Simulation summary

fluorine incorporated in place of oxygen in an amorphous InGaZnO4 network quenched at 270 kelvin per picosecond (at an O site originally bonded to Ga at 1.84 Å, Zn at 1.98 Å, Zn at 2.15 Å, In at 2.20 Å) was studied in DFT-HSE06 (remark: a learned potential made the glass; not checked against measurements; one site in one model), where its reaction energy ΔE for V_O (charge 0) + ½F2 → filled site (charge +1) with E_F at the conduction band minimum (negative if favourable) equals -4.19 eV and its reaction energy ΔE for V_O (charge +2) + ½F2 → filled site (charge +1) with E_F at the conduction band minimum (negative if favourable) equals -4.98 eV.